First-principles data

compound	symmetry	system	method	result
NiV$_{3}$	Pm$\bar{3}$n	interstitial vanadium diffusion, path: the easiest	r2SCAN on a learned potential's paths	migration energy barrier 0.12 eV
PtOF$_{2}$(0 1 0) surface	Pca2$_{1}$	terminated by F over F and Pt	r2SCAN+rVV10	surface energy 0.2 J/m²